crystal, space group, functional, magnetic moment per atom [μB per atom]
AuSn2P, #166, r2SCAN, 0.0